{"formula": "orthorhombic ZnSnN2", "sg": "Pna21", "case": "(010) surface", "xc": "HSE06, as a correction to r²SCAN+rVV10", "ionisation energy calculated with HSE06 [eV]": 6.12, "E_vac − E_CBM (HSE06, most stable face) [eV]": 4.62}
{"formula": "tetragonal barium strontium titanium oxide (Ba₇SrTi₈O₂₄)", "sg": "I4mm", "case": "(1 0 0) facet", "xc": "HSE06, as a correction to r²SCAN+rVV10", "remark": "about 1.1 eV more on a face of like energy", "ionisation energy calculated with HSE06 [eV]": 6.23, "E_vac − E_CBM (HSE06, most stable face) [eV]": 2.91}
{"formula": "(11-20) h-YInO₃ surface", "xc": "HSE06, as a correction to r²SCAN+rVV10", "ionisation energy calculated with HSE06 [eV]": 6.64, "EA (HSE06) [eV]": 3.04}
{"formula": "orthorhombic barium yttrium copper sulfide (BaYCuS₃)", "sg": "Cmcm", "case": "(1 3 0) facet", "xc": "HSE06, as a correction to r²SCAN+rVV10", "ionisation energy calculated with HSE06 [eV]": 4.58, "E_vac − E_CBM (HSE06, most stable face) [eV]": 2.49}
{"formula": "Ba2LaNbO6", "sg": "C2/m", "case": "(111) surface", "xc": "HSE06, as a correction to r²SCAN+rVV10", "ionisation energy calculated with HSE06 [eV]": 6.24, "EA (HSE06) [eV]": 1.64}
{"formula": "Sc2Ti2O7", "sg": "C2/m", "case": "(111) surface", "xc": "HSE06, as a correction to r²SCAN", "remark": "about 0.9 eV more on a face of like energy", "ionisation energy calculated with HSE06 [eV]": 7.80, "EA (HSE06) [eV]": 2.37}
{"formula": "(0 1 0) orthorhombic CdGa₄Sb₄Se surface", "sg": "Imm2", "xc": "HSE06, as a correction to r²SCAN+rVV10", "ionisation energy calculated with HSE06 [eV]": 4.77, "E_vac − E_CBM (HSE06, most stable face) [eV]": 3.77}
{"formula": "β-GaO(OH)", "sg": "Pmn21", "case": "(100) surface", "xc": "HSE06, as a correction to r²SCAN+rVV10", "ionisation energy calculated with HSE06 [eV]": 8.14, "EA (HSE06) [eV]": 2.72}